Calculated properties

Cr5Si (Cmmm), (010) surface, no spin / r2SCAN / surface energy per unit area: 3.43 J/m^2
double perovskite Ba₂YSbO₆ (Fm3̄m, cubic), (210) surface / r2SCAN / surface energy per unit area: 1.37 J/m^2
NiIrGe₂ (P2₁/m, monoclinic), (011) surface, non-spin-polarized / r2SCAN / surface energy per unit area: 1.44 J/m^2
Sr₃Ni₂Ga₉ (Immm, orthorhombic), (011) surface, another termination, nonmagnetic calculation / r²SCAN+rVV10 / surface energy per unit area: 0.91 J/m^2